First-principles data

At the DFT-HSE06 level, intermetallic YPd (space group Cmcm, No. 63) (lattice fixed to that of YCu) shows a N(E) within ~0.2 eV of EF of 0.531 states/eV per atom, a Fermi velocity averaged over the Fermi surface of 5.574 10⁵ m/s, an arithmetic mean of the Voigt and Reuss shear moduli of 31.45 GPa, an E_Hill of 84.75 GPa, a polycrystalline Poisson's ratio ν (Hill average) of 0.347 and a longitudinal sound speed in the polycrystalline material of 4.275 km s⁻¹.

At the rev-vdW-DF2 level, PtVS3Se (space group Pm, No. 6) (remark: doubtful: the cells may differ in a second way, such as a distortion that only some of them made, so their differences needn't come from the stated change) shows a theoretical band-gap energy of 0.00 eV.

According to PET-OMat-S (machine-learned potential), LuCoC2 (lutetium cobalt carbide) (space group P4/nmm, No. 129) has a minimum optical phonon frequency ω_min at the Γ point (imaginary modes negative) of 101.9 cm^-1.

At the DFT-r2SCAN level, Li10SiP2Se12 (space group P42mc, No. 105) shows a hole effective mass mh* harmonically averaged over directions of 2.764 m_e.

At the DFT-r2SCAN level, PtAuO2 (platinum gold oxide) (space group P2/m, No. 10) shows a mean distance between the gold site and the 2 closest atoms of 2.326 angstrom.

According to LAK, AlRuNi2C (space group P4/mmm) (remark: doubtful: it includes the strain energy of another functional's geometry) has a ΔHf of -0.14 eV per atom.

According to DFT-r2SCAN, La2Ir3GaSi4 (lanthanum iridium gallium silicide) (space group P-4m2, No. 115) (at p = 1.5 GPa) has an a-axis length of 4.223 angstrom, a c-axis lattice parameter of 9.998 angstrom, a crystallographic density Dx of 9.655 g/cm^3 and an average nearest-neighbor distance of 2.590 angstrom.

At the DFT-r2SCAN level, ScSiGeTaO8 (space group I-4m2, No. 119) shows a V/N of 10.8 Å3/atom.

At the PBEsol+DMFT level, ordered Ba0.5Ca0.5RuO3 (space group Pmn21, No. 31) (at p = 5 GPa) shows a largest local d moment surviving at long times in the paramagnet of 1.120 μ_B, a largest equal-time local magnetic moment of any d shell of 1.819 μ_B and a m*/m_band of 2.319.

At the SevenNet-l3i5 (machine-learned potential) level, CaRhC (space group P42/mmc) (remark: doubtful: it relaxed to a cell whose proportions differ from the given one's by over 8%) shows a C44 of 28.98 GPa, a polycrystalline Poisson's ratio ν (Hill average) of 0.290, a longitudinal sound speed in the polycrystalline material of 5.585 km s⁻¹, a vt (polycrystal) of 3.035 km s⁻¹ and a ΘD (elastic) of 388.2 K.

According to PET-OMat-S (machine-learned potential), intermetallic Nb2RuAg3 (space group P63/mmc, No. 194) has a C44 of 37.65 GPa, a polycrystalline Poisson's ratio ν (Hill average) of 0.372, a longitudinal sound speed in the polycrystalline material of 4.525 km s⁻¹, a vt (polycrystal) of 2.042 km s⁻¹ and a ΘD (elastic) of 264.3 K.

At the DFT-r2SCAN level, Ta5Se4 (tantalum selenide) (space group I4/m, No. 87) shows a N(E) within ~0.2 eV of EF of 0.472 states/eV per atom.

According to DFT-r2SCAN, Al2GaInN3P (space group Cm, No. 8) has an a-axis length of 6.727 angstrom, a unit-cell parameter b of 6.897 angstrom, a c-axis lattice parameter of 4.809 angstrom, a crystallographic density Dx of 4.637 g/cm^3 and an average nearest-neighbor distance of 2.012 angstrom.

At the DFT (LDA) level, intermetallic CoCu5 (space group C2/m, No. 12) shows a magnetization M of 0.19 μB per atom.

According to DFT-r2SCAN, MgHg2Be2Te5 (magnesium mercury beryllium telluride) (space group R3m, No. 160) (at p = 4 GPa) has an a-axis length of 4.240 angstrom, a c-axis lattice parameter of 106.7 angstrom, a crystallographic density Dx of 6.489 g/cm^3, an average nearest-neighbor distance of 2.546 angstrom, a minimum distance from Mg to its nearest neighbors of 2.670 angstrom and a maximum first-shell Mg–neighbour separation r_max of 2.719 angstrom.

According to DFT-r2SCAN, ordered Ga0.5Al0.5As (space group P3m1, No. 156) has an electron effective mass of 0.13 m_e.